Simulation summary

[r2SCAN+rVV10] NiNbTe2 (Pmna): D_calc = 7.42 g/cc, decomposition energy ΔE_d (compound minus competing phases) = -35 meV atom⁻¹, cohesive energy of the solid = 4.67 eV per atom, electronic DOS g(E_F) = 0.49 per eV per atom